Computed values

With non-spin-polarized r2SCAN+rVV10//rev-vdW-DF2 in VASP, we obtain for the reaction CH3CH2CH* → CH3CH2C* + H* on CsCl-type RuSi(110) (remark: the same calculation in rev-vdW-DF2 missed its lab check; these minima needn't be the lowest) a ΔE‡_fwd relative to the local minimum adjoining the TS on the reactant side of 0.204 eV and a reverse reaction barrier, E$_{b}$,rev, from the minimum reached by downhill relaxation from the TS to the product side of 0.282 eV.

Calculations on CH$_{2}$CHCHCH$_{2}$O* → CH$_{2}$CHCHCHO* + H* on Ir(211) with non-spin-polarized r2SCAN+rVV10//rev-vdW-DF2 in VASP (remark: the same calculation in rev-vdW-DF2 missed its lab check; these minima needn't be the lowest) yield a ΔE‡_fwd relative to the local minimum adjoining the TS on the reactant side of 0.551 eV and a reverse reaction barrier, E$_{b}$,rev, from the minimum reached by downhill relaxation from the TS to the product side of 0.663 eV.

With non-spin-polarized r2SCAN+rVV10//rev-vdW-DF2 in VASP, we obtain for PF$_{3}$* → PF$_{2}$* + F* on Rh(211) (remark: the same calculation in rev-vdW-DF2 missed its lab check; these minima needn't be the lowest) a ΔE‡_fwd relative to the local minimum adjoining the TS on the reactant side of 0.245 eV and a reverse reaction barrier, E$_{b}$,rev, from the minimum reached by downhill relaxation from the TS to the product side of 0.661 eV.

Calculations on CH$_{3}$CH$_{2}$C(O)CHCHCHCH* → CH$_{3}$CH$_{2}$C(O)CHCHCCH* + H* on Mo(110) with non-spin-polarized r2SCAN+rVV10//rev-vdW-DF2 in VASP (remark: the same calculation in rev-vdW-DF2 missed its lab check; these minima needn't be the lowest) yield a ΔE‡_fwd relative to the local minimum adjoining the TS on the reactant side of 0.079 eV and a reverse reaction barrier, E$_{b}$,rev, from the minimum reached by downhill relaxation from the TS to the product side of 1.109 eV.